Simulation summary

[r2SCAN+rVV10] methylated amorphous SiO2 (a model of SiOCH), with 2.8 Si-CH3 and 1.4 OH per nm², reaction OH* + OctPO3H2 → C8H18O3P* + H2O (OctPO3H2 = octylphosphonic acid), 2.90 nm² cell (remark: this method missed its lab check on barriers; one patch of a glass that a learned potential made; the slab may have a lower form): activation barrier (from the adsorbed state) = 0.76 eV, transition-state energy (relative to the separated reactants) = -0.72 eV